Fm-3m Pt(111) on P-6m2 WN(10-10), fit 4; r2SCAN+rVV10; interfacial work of separation 2.10 J/m²; shortest distance across the interface 2.06 Å; junction contact potential 0.755 eV
BaZrO₃(100) (Pm3̄m) on top of YPO₄(110) (I4₁/amd); r2SCAN+rVV10; interfacial work of separation 1.14 J/m²; shortest distance across the interface 2.17 Å; interfacial dipole -1.43 eV
ZnS(110) (F4̄3m) on top of PbSe(110) (Fm3̄m); r2SCAN+rVV10; interfacial work of separation 0.365 J/m²; shortest distance across the interface 2.51 Å; interfacial dipole 0.924 eV
NiSi₂(111) (Fm3̄m) on top of NaF(100) (Fm3̄m); r2SCAN+rVV10 (remark: this method failed a lab check: work of separation); interfacial work of separation 0.337 J/m²
Pm-3m NbIr3(100) on Pm-3m TaIr3(100), fit 3; r2SCAN+rVV10; interfacial work of separation 7.91 J/m²; shortest distance across the interface 2.75 Å; junction contact potential -0.0618 eV
P-3m1 ZrS2(0001) on C2/m AlNbO4(001); r2SCAN+rVV10; interfacial work of separation 0.319 J/m²; shortest distance across the interface 3.07 Å; interfacial dipole -0.113 eV
Co₂Si(001) (Pnma) on top of MgS(100) (Fm3̄m); r2SCAN+rVV10 (remark: this method failed a lab check: work of separation); interfacial work of separation 1.05 J/m²
C(0001) (P6₃/mmc) on top of Cu(111) (Fm3̄m); r2SCAN+rVV10; interfacial work of separation 0.455 J/m²; shortest distance across the interface 2.89 Å; junction contact potential -0.402 eV
Cmcm SrSn(010) on P3221 SiO2(01-11); r2SCAN+rVV10 (remark: this method failed a lab check: work of separation); interfacial work of separation 1.08 J/m²
CuSe₂(010) (Pnnm) on top of AlSb(110) (F4̄3m), lattice match 2; r2SCAN+rVV10 (remark: this method failed a lab check: work of separation); interfacial work of separation 0.651 J/m²
SnS₂(0001) (P3̄m1) on top of GaN(0001)A (P6₃mc); r2SCAN+rVV10; interfacial work of separation 1.26 J/m²; shortest distance across the interface 1.66 Å; interfacial dipole 0.423 eV
SrWO₄(001) (I4₁/a) on top of SrTiO₃(100) (Pm3̄m); r2SCAN+rVV10; interfacial work of separation 1.26 J/m²; shortest distance across the interface 2.17 Å; interfacial dipole -0.828 eV
I4/mmm MoSi2(110) on Pm-3m ScF3(110), fit 2; r2SCAN+rVV10 (remark: this method failed a lab check: work of separation); interfacial work of separation 0.629 J/m²
Fm-3m Au(111) on Fm-3m PbF2(111), fit 3; r2SCAN+rVV10 (remark: this method failed a lab check: work of separation); interfacial work of separation 0.510 J/m²
InSe(0001) (P6₃/mmc) on top of CaF₂(111) (Fm3̄m); r2SCAN+rVV10; interfacial work of separation 0.300 J/m²; shortest distance across the interface 3.39 Å; interfacial dipole -0.0447 eV
KF(100) (Fm3̄m) on top of CaTiO₃(010) (Pnma); r2SCAN+rVV10; interfacial work of separation 1.62 J/m²; shortest distance across the interface 2.11 Å; interfacial dipole -2.68 eV
NaCl(100) (Fm3̄m) on top of Sr₃P₂O₈(0001) (R3̄m); r2SCAN+rVV10; interfacial work of separation 0.437 J/m²; shortest distance across the interface 2.21 Å; interfacial dipole 1.30 eV
Fm-3m CaO(100) on Pnma Sr3SiO(010), fit 2; r2SCAN+rVV10; interfacial work of separation 0.595 J/m²; shortest distance across the interface 2.31 Å; interfacial dipole -0.614 eV
ScSi(010) (Cmcm) on top of Co₂MnSi(110) (Fm3̄m), lattice match 2; r2SCAN+rVV10; interfacial work of separation 2.56 J/m²; shortest distance across the interface 2.43 Å; junction contact potential -2.12 eV
MgAu(110) (Pm3̄m) on top of AlGaN₂(010) (Pmc2₁) [wurtzite (10-10)], lattice match 2; r2SCAN+rVV10 (remark: this method failed a lab check: work of separation); interfacial work of separation 1.59 J/m²
Mo₂GaC(101̄0) (P6₃/mmc) on top of HfN(100) (Fm3̄m); r2SCAN+rVV10; interfacial work of separation 2.71 J/m²; shortest distance across the interface 2.15 Å; junction contact potential 2.07 eV
Th₃N₄(0001) (R3̄m) on top of LuVO₄(110) (I4₁/amd); r2SCAN+rVV10; interfacial work of separation 1.05 J/m²; shortest distance across the interface 2.12 Å; interfacial dipole -0.802 eV
La₂Zr₂O₇(110) (Fd3̄m) on top of ZnSe(110) (F4̄3m); r2SCAN+rVV10; interfacial work of separation 0.699 J/m²; shortest distance across the interface 1.95 Å; interfacial dipole -1.50 eV
Al(100) (Fm3̄m) on top of CaO(100) (Fm3̄m), lattice match 2; r2SCAN+rVV10 (remark: this method failed a lab check: work of separation); interfacial work of separation 0.806 J/m²